DFT results

gas-phase dissociative electron attachment e⁻ + In(allyl)Me2 → In(allyl)Me⁻ + CH3 | PBE0-D3(BJ)//ωB97X-D3(BJ) (remark: not checked against measurements; a structure keeps a stray imaginary mode) | thermodynamic threshold energy at 0 K: 0.99 eV
gas-phase ion-pair formation e⁻ + Sn(OH)(OiPr) → Sn(OiPr)⁺ + OH⁻ + e⁻ | B2GP-PLYP-D3(BJ)//ωB97X-D3(BJ) (remark: not checked against measurements) | thermodynamic threshold energy at 0 K: 8.56 eV
gas-phase ion-pair formation e⁻ + RuMe(CO) → Ru(CO)⁺ + CH3⁻ + e⁻ | ωB97M-V//ωB97X-D3(BJ) (remark: not checked against measurements) | thermodynamic threshold energy at 0 K: 9.63 eV
gas-phase dissociative electron attachment e⁻ + SnCl3(acac) → SnCl2(acac)⁻ + Cl, acac: acetylacetonato | PBE0-D3(BJ)//ωB97X-D3(BJ) (remark: not checked against measurements) | thermodynamic threshold energy at 0 K: 0.13 eV
the gas-phase dissociative electron attachment e⁻ + SnMe3F → SnMe2F⁻ + CH3 | B2GP-PLYP-D3(BJ)//ωB97X-D3(BJ) (remark: not checked against measurements) | thermodynamic threshold energy at 0 K: 0.79 eV
the gas-phase dissociative ionization e⁻ + CoCl(tmeda) → CoCl⁺ + tmeda + 2 e⁻, tmeda: tetramethylethylenediamine | ωB97M-V//ωB97X-D3(BJ) (remark: not checked against measurements) | thermodynamic threshold energy at 0 K: 10.88 eV
gas-phase dissociative electron attachment e⁻ + ZrCl4(NHMe2) → ZrCl4⁻ + HNMe2 | PBE0-D3(BJ)//ωB97X-D3(BJ) (remark: not checked against measurements) | thermodynamic threshold energy at 0 K: -0.52 eV
gas-phase dissociative ionization e⁻ + NEtMe2 → NEtMe + CH3⁺ + 2 e⁻, parent molecule: ethyldimethylamine | B2GP-PLYP-D3(BJ)//ωB97X-D3(BJ) (remark: this method's mean absolute error is over its lab check's limit) | thermodynamic threshold energy at 0 K: 12.93 eV
dipolar dissociation (DD) channel e⁻ + SiH3(NCO) → [NCO]⁻ + [SiH3]⁺ + e⁻ (gas phase) | ωB97M-V//ωB97X-D3(BJ) (remark: not checked against measurements) | thermodynamic threshold energy at 0 K: 9.48 eV
dissociative attachment process e + WOCl3 → O + WCl3⁻ in the gas phase | PBE0-D3(BJ)//ωB97X-D3(BJ) (remark: not checked against measurements) | thermodynamic threshold energy at 0 K: 5.05 eV
the gas-phase dissociative electron attachment e⁻ + RuS3 → RuS2⁻ + S | PBE0-D3(BJ)//ωB97X-D3(BJ) (remark: not checked against measurements; the double hybrid and the other functionals disagree; a ground state's spin is unsure) | thermodynamic threshold energy at 0 K: 1.17 eV
appearance of O⁺ from gaseous As(O)H2 under electron impact (co-products: AsH2 + 2 e⁻) | ωB97M-V//ωB97X-D3(BJ) (remark: not checked against measurements) | thermodynamic threshold energy at 0 K: 17.05 eV
SCl⁺ formation from gas-phase SOCl (e⁻ + SOCl → SCl⁺ + O + 2e⁻) | PBE0-D3(BJ)//ωB97X-D3(BJ) (remark: not checked against measurements) | thermodynamic threshold energy at 0 K: 14.33 eV
the gas-phase dissociative electron attachment e⁻ + HfH3(SH) → HfH3⁻ + SH | ωB97M-V//ωB97X-D3(BJ) (remark: not checked against measurements; a ground state's spin is unsure) | thermodynamic threshold energy at 0 K: 3.89 eV
electron-attachment-induced cleavage of vapor-phase PFCl2 into neutral PFCl and the atomic chlorine anion | ωB97M-V//ωB97X-D3(BJ) (remark: not checked against measurements) | thermodynamic threshold energy at 0 K: -0.06 eV
gas-phase dissociative ionization e⁻ + HfCpMe → HfCp + CH3⁺ + 2 e⁻ | PBE0-D3(BJ)//ωB97X-D3(BJ) (remark: not checked against measurements) | thermodynamic threshold energy at 0 K: 13.06 eV
the gas-phase dissociative electron attachment e⁻ + MoCpH(CO)3 → MoH(CO)3 + Cp⁻ | PBE0-D3(BJ)//ωB97X-D3(BJ) (remark: not checked against measurements) | thermodynamic threshold energy at 0 K: 3.21 eV
gas-phase dissociative electron attachment e⁻ + HfH(vinyl)3 → Hf(vinyl)3⁻ + H | ωB97M-V//ωB97X-D3(BJ) (remark: not checked against measurements) | thermodynamic threshold energy at 0 K: 3.11 eV
BCl2⁺ formation from gas-phase BOCl2 (e⁻ + BOCl2 → BCl2⁺ + O + 2e⁻) | ωB97M-V//ωB97X-D3(BJ) (remark: not checked against measurements) | thermodynamic threshold energy at 0 K: 13.12 eV
the gas-phase dissociative electron attachment e⁻ + CHF2OCH3 → CHF2O⁻ + CH3, parent molecule: difluoromethyl methyl ether | r2SCAN-D4//ωB97X-D3(BJ) (remark: not checked against measurements) | thermodynamic threshold energy at 0 K: -0.08 eV
the gas-phase ion-pair formation e⁻ + phenol → Ph⁺ + OH⁻ + e⁻ | CCSD(T)//ωB97X-D3(BJ) (remark: not checked against measurements) | thermodynamic threshold energy at 0 K: 11.18 eV
gas-phase ion-pair formation e⁻ + SiH3(Me-amd) → SiH2(Me-amd)⁺ + H⁻ + e⁻, Me-amd: N,N'-dimethylacetamidinato | CCSD(T)//ωB97X-D3(BJ) (remark: not checked against measurements) | thermodynamic threshold energy at 0 K: 7.56 eV
gas-phase dissociative ionization e⁻ + Ru(CNMe) → Ru + CNMe⁺ + 2 e⁻, CNMe: methyl isocyanide | PBE0-D3(BJ)//ωB97X-D3(BJ) (remark: not checked against measurements; an atom's spin-orbit lowering may be too small) | thermodynamic threshold energy at 0 K: 13.12 eV
gas-phase dissociative electron attachment e⁻ + Cu(acac)(SMe2) → Cu(acac)⁻ + Me2S, acac: acetylacetonato | ωB97M-V//ωB97X-D3(BJ) (remark: not checked against measurements) | thermodynamic threshold energy at 0 K: 0.96 eV
the gas-phase dissociative ionization e⁻ + MoCl(CO)5 → Mo(CO)5 + Cl⁺ + 2 e⁻ | B2GP-PLYP-D3(BJ)//ωB97X-D3(BJ) (remark: not checked against measurements) | thermodynamic threshold energy at 0 K: 15.36 eV
gas-phase dissociative ionization e⁻ + LaCp → La + Cp⁺ + 2 e⁻ | B2GP-PLYP-D3(BJ)//ωB97X-D3(BJ) (remark: not checked against measurements; a ground state's spin is unsure; spin-contaminated; an atom's spin-orbit lowering may be too small) | thermodynamic threshold energy at 0 K: 12.47 eV
gas-phase dissociative ionization e⁻ + Co(NMe2) → Co⁺ + NMe2 + 2 e⁻ | B2GP-PLYP-D3(BJ)//ωB97X-D3(BJ) (remark: not checked against measurements; a ground state's spin is unsure) | thermodynamic threshold energy at 0 K: 9.26 eV
gas-phase dissociative ionization e⁻ + GeH3(NHtBu) → GeH3⁺ + NHtBu + 2 e⁻ | PBE0-D3(BJ)//ωB97X-D3(BJ) (remark: not checked against measurements) | thermodynamic threshold energy at 0 K: 11.18 eV
the gas-phase ion-pair formation e⁻ + TiEtCl → TiCl⁻ + C2H5⁺ + e⁻ | CCSD(T)//ωB97X-D3(BJ) (remark: not checked against measurements) | thermodynamic threshold energy at 0 K: 9.50 eV
appearance of F⁺ from gaseous InF3(CO) under electron impact (co-products: InF2(CO) + 2 e⁻) | PBE0-D3(BJ)//ωB97X-D3(BJ) (remark: not checked against measurements) | thermodynamic threshold energy at 0 K: 21.86 eV
electron-attachment-induced cleavage of vapor-phase Ti(SiCl3)Cl3 into neutral Ti(SiCl3)Cl2 and the atomic chlorine anion | B2GP-PLYP-D3(BJ)//ωB97X-D3(BJ) (remark: not checked against measurements) | thermodynamic threshold energy at 0 K: 0.41 eV
dissociative attachment process e + ZrF2Cl → F + ZrFCl⁻ in the gas phase | CCSD(T)//ωB97X-D3(BJ) (remark: not checked against measurements; a ground state's spin is unsure) | thermodynamic threshold energy at 0 K: 5.53 eV